r2SCAN gives Ti2Os3Sb2 in R3m a net magnetic moment of 0.00 μB per atom.
LDA predicts that Cs2Sn2O3 in Pmmn has a net magnetic moment of 0.00 μB per atom.
r2SCAN+rVV10 predicts that cubic CaCl$_3$K in Pm$\bar{3}$m, no. 221 has a net magnetic moment of 0.00 μB per atom.
r2SCAN predicts that trigonal Ca$_2$S$_5$Zr$_2$ in P$\bar{3}$m1, no. 164 has a net magnetic moment of 0.00 μB per atom.